{"formula": "hexagonal YPdAl", "sg": "P-62m", "xc": "r²SCAN", "crystallographic density Dx [g/cm³]": 6.20, "energy above the lowest-energy combination of other phases [meV/atom]": 14, "E_coh [eV per atom]": 4.85, "density of states at the Fermi level [per eV per atom]": 0.66}
{"formula": "K6BaS4", "sg": "P42/nmc", "xc": "r²SCAN", "crystallographic density Dx [g/cm³]": 2.07, "energy above the lowest-energy combination of other phases [meV/atom]": 41, "E_coh [eV per atom]": 3.16}
{"formula": "BaPtBi", "sg": "P-6m2", "xc": "r2SCAN+rVV10", "crystallographic density Dx [g/cm³]": 9.75, "energy above the lowest-energy combination of other phases [meV/atom]": 9, "E_coh [eV per atom]": 4.50, "density of states at the Fermi level [per eV per atom]": 0.65}
{"formula": "CsLuF4", "sg": "Cmcm", "xc": "r2SCAN+rVV10", "crystallographic density Dx [g/cm³]": 5.11, "E_coh [eV per atom]": 5.42}
{"formula": "ZrGeTe3Se", "sg": "P21/m", "xc": "r²SCAN", "crystallographic density Dx [g/cm³]": 5.60, "energy above the lowest-energy combination of other phases [meV/atom]": 21, "E_coh [eV per atom]": 3.84}
{"formula": "CaCd2", "sg": "P63/mmc", "xc": "r²SCAN", "crystallographic density Dx [g/cm³]": 5.90, "energy above the lowest-energy combination of other phases [meV/atom]": -41, "E_coh [eV per atom]": 1.79, "density of states at the Fermi level [per eV per atom]": 0.40}
{"formula": "wolframite-type magnesium tungstate", "sg": "P2/c", "experiment": "density 6.89 g/cm³", "xc": "r2SCAN+U", "crystallographic density Dx [g/cm³]": 6.89, "energy above the lowest-energy combination of other phases [meV/atom]": -100}
{"formula": "AuCu3-type ThSn3", "experiment": "density 9.3 g/cm³ (L12, 298 K, X-ray powder diffraction)", "xc": "PBEsol", "crystallographic density Dx [g/cm³]": 9.48, "density of states at the Fermi level [per eV per atom]": 0.73}
{"formula": "YPd2Si", "sg": "Pnma", "xc": "r²SCAN", "crystallographic density Dx [g/cm³]": 7.82, "energy above the lowest-energy combination of other phases [meV/atom]": -12, "E_coh [eV per atom]": 5.25, "density of states at the Fermi level [per eV per atom]": 0.36}
{"formula": "CsLiBrCl", "sg": "P4/nmm", "xc": "r2SCAN+rVV10", "crystallographic density Dx [g/cm³]": 3.57, "energy above the lowest-energy combination of other phases [meV/atom]": 27, "E_coh [eV per atom]": 3.36}
{"formula": "YAuAs2", "sg": "P4/nmm", "xc": "r2SCAN+rVV10", "crystallographic density Dx [g/cm³]": 8.98, "E_coh [eV per atom]": 4.41, "density of states at the Fermi level [per eV per atom]": 0.216}
{"formula": "ThSnSe", "sg": "I4/mmm", "xc": "PBEsol", "crystallographic density Dx [g/cm³]": 9.30, "density of states at the Fermi level [per eV per atom]": 0.39}
{"formula": "V2Os", "sg": "I4/mmm", "xc": "r²SCAN", "crystallographic density Dx [g/cm³]": 12.13, "E_coh [eV per atom]": 6.24, "density of states at the Fermi level [per eV per atom]": 0.61}
{"formula": "magnesium orthostannate", "sg": "Pbam", "experiment": "Mg2SnO4 (Fd-3m): density 4.74 g/cm³", "xc": "r²SCAN", "crystallographic density Dx [g/cm³]": 4.95, "energy above the lowest-energy combination of other phases [meV/atom]": 43, "E_coh [eV per atom]": 5.05}
{"formula": "BiInS2", "sg": "R-3m", "xc": "r²SCAN", "crystallographic density Dx [g/cm³]": 6.13, "energy above the lowest-energy combination of other phases [meV/atom]": 169, "E_coh [eV per atom]": 3.05, "density of states at the Fermi level [per eV per atom]": 0.00}
{"formula": "Ti2Hg2C", "sg": "P-3m1", "xc": "r²SCAN", "crystallographic density Dx [g/cm³]": 10.48, "E_coh [eV per atom]": 4.14, "density of states at the Fermi level [per eV per atom]": 0.403}